Crystal  System  Method  Remark  Bader net atomic charge (NAC) of Hf [e]  Q_Bader(ligands, total) [e]  Displacement of the Hf atom toward the vacuum [Å]  Shortest bond length between the Hf atom and the surface [Å]  Number of surface atoms still bonded to the Hf atom
amorphous HfO2 with 6.7 F per nm²  top Hf atom (originally bonded to 5 F and 1 O) carrying 1 TMEDA (TMEDA = tetramethylethylenediamine), 1.19 nm² cell  r2SCAN+rVV10  a state may be metastable; one patch of a glass that a learned potential made; the surface is metastable, as it has a lower form  2.73  0.23  0.10  1.92  5